First-principles data

compound, space group, case, method, remark, result, experiment
LiNa3S4 (11-20), "P-6m2, hexagonal", 10.8 Å film, PBE+D3(BJ), doubtful: it includes the strain energy of another functional's geometry, surface energy per unit area 0.5 J m⁻², -
As2O6Sr, "P-31m, trigonal", -, PBEsol, -, theoretical widest gap in the density of states around EF 3.513 eV; theoretical HOMO-LUMO gap 3.513 eV, -
Cu5Sn2Te7, "C2, monoclinic", -, PBE+D3, -, D(E) averaged from about 0.4 eV below to about 0.4 eV above EF 0.291 states/eV per atom, -
AuLa (110), "Pm-3m, cubic", 10.5 Å film, RPBE, -, workfunction 2.7 eV, -
Li6NbO6Ta2, "P-31m, trigonal", -, SCAN, -, D(E) averaged from about 0.4 eV below to about 0.4 eV above EF 0.165 states/eV per atom, -
Cd5STe4, "R3m, rhombohedral", -, PET-OMat-S (machine-learned potential), -, cell volume per atom 34 Å3/atom, -
SSeW, -, "substitutional Sb impurity at the S site (Sb(S)) in a sheet, 1 in 12", revPBE, "doubtful: the moment doesn't fit the electron count, so bands are partly filled on this k-mesh", total spin magnetic moment of the cell 0.579 μ_B; highest spin moment of any atom 0.062 μ_B, -
Mg3O5Zn2, "R-3m, rhombohedral", "neutral Mg-site vacancy (V(Mg)) (site 1 of 2), 40-atom cell", PBE+D3(BJ), doubtful, total spin magnetic moment of the cell 0.001 μ_B, -
YSc2N3, P-3m1, "Ge substituting for N (next to 3 Sc and 3 Y), 1 in 12", vdW-DF, -, D(E) averaged from about 0.4 eV below to about 0.4 eV above EF 0.178 states/eV per atom, -
MoS4Ti, "Cm, monoclinic", -, LDA, -, D(E) averaged from about 0.2 eV below to about 0.2 eV above EF 0.587 states/eV per atom; polycrystalline shear modulus in the Voigt-Reuss-Hill approximation 36.97 GPa; Hill-averaged Young's modulus 93.82 GPa, -
MoN3W2, "Amm2, orthorhombic", "substitutional P impurity at the N site (P(N)) (next to 4 Mo and 2 W), under +1% of biaxial strain in the (001) plane ({10-10} on the underlying hexagonal axes), 6.67% P", optB88-vdW, -, D(E) averaged from about 0.4 eV below to about 0.4 eV above EF 0.512 states/eV per atom, -
Na, Pm-3n, "(001) surface, 14.1 Å film", PBE, -, slab thickness d between the centres of the outermost atoms 13.54 Å, -
In4AlN5, C2/m, "(110) surface, 12.1 Å film", PBE+D3(BJ), -, workfunction 4.7 eV, -
SiC (silicon carbide), "P3m1, trigonal", "substitutional N impurity at the C site (N(C)) (site 1 of 5), 1 in 20", r²SCAN, -, "unit-cell parameter a 3.074 Å; cell parameter along the c axis 12.55 Å; doped-site bond distance d_avg, averaged over the 4 nearest neighbours 1.920 Å; atomic volume change ΔΩ/Ω0 -0.537 %", -
N2TiZr (110), "P4/mmm, tetragonal", 4.4 Å film, PBEsol, doubtful: it includes the strain energy of another functional's geometry, surface energy per unit area 1.7 J m⁻², -
CoFeO2 (110), "P4/mmm, tetragonal", 6.3 Å film, MACE-MPA-0 (machine-learned potential), not the ground state, surface energy per unit area 0.9 J m⁻², -
O4TiV (100), "Pmn21, orthorhombic", 7.4 Å film, PBEsol+U, -, total magnetic moment per atom 0.2 μ_B/atom, -
L12 Al3Li (111), -, 16.3 Å film, PBE+D3, -, workfunction 4.1 eV, -
Ge6PbSi4Sn, "Cm, monoclinic", -, PBEsol, -, ΔEf 0.1 eV/atom, -
HfTiO4 (hafnium titanate), "P21, monoclinic", "neutral Ti antisite on the Hf site (Ti(Hf)), 24-atom cell, from the pure elements", MACE-MPA-0+D3(BJ) (machine-learned potential), -, defect formation energy 1.9 eV, -
α′-Ag3In (111), "Pm-3m, cubic", 9.8 Å film, PBE, -, D(E) averaged from about 0.2 eV below to about 0.2 eV above EF 0.418 states/eV per atom, -
WS2 (tungsten disulphide), "P63/mmc, hexagonal", "two-dimensional (2D) nanosheet, 1 layer", rev-vdW-DF2, doubtful: it includes the strain energy of another functional's geometry, ΔEf -0.9 eV/atom, -
MgFe2O3, I4/mmm, "(001) surface, 6.4 Å film", LDA, -, total magnetic moment per atom 1.3 μ_B/atom, -
3R-MoSe2, R3m, "sheet, 4 layers", HSE06@PBE, -, theoretical lowest direct bandgap 1.941 eV, "bulk MoSe2 (2H, P63/mmc): smallest direct gap 1.6 eV"